DFT results

magnesium at the Σ3 (112)[11̄0] symmetric tilt grain boundary in fcc aluminum, substitutional at an Al site 2.1 Å from the GB plane, one solute per 0.78 nm² by r²SCAN (remark: this method missed its lab check) => energy of the segregated solute minus that of the solute on a substitutional site in bulk Al -0.05 eV
rutile SnO2 in P42/mnm, Mg on Sn's site, in its lowest form at each charge by HSE06 (remark: the supercell may bias an open shell's anisotropy; not checked against measurements) => Fermi level above EV at which the stable charge state changes between 0 and -1, for a hydrostatic volume change of -1.5% 0.937 eV, Fermi level above EV at which the stable charge state changes between 0 and -1, for a hydrostatic volume change of +1.5% 0.952 eV, Fermi level above EV at which the stable charge state changes between 0 and -1, with -2% biaxial strain in the (001) plane 0.927 eV, Fermi level above EV at which the stable charge state changes between 0 and -1, with +2% biaxial strain in the (001) plane 0.966 eV, ε(0/-1) − E_VBM under [100] uniaxial stress at -1% strain 0.946 eV, ε(0/-1) − E_VBM under [100] uniaxial stress at +1% strain 0.949 eV
the reaction WBr3* → WBr2* + Br* on Si-terminated tetragonal WSi2(112) by rev-vdW-DF2 => breaking W-Br bond distance at the TS 3.07 Å, magnitude of the imaginary vibrational wavenumber at the saddle point, slab kept rigid 47 cm^-1, net Bader charge of the adsorbate at the transition state -1.19 e, ZPE correction to the forward barrier -0.01 eV
the gas-phase reaction WF5Cl → WF4Cl + F by PBE0-D3(BJ) => length of the W-F bond to the dissociating ligand before dissociation 1.839 Å, sum of Wiberg-Mayer bond orders to the leaving ligand 0.78, relaxed force constant of the bond that breaks 484 N/m, Q_Bader(L), L = leaving ligand, reactant geometry -0.59 e, De to unrelaxed fragments 532 kJ mol⁻¹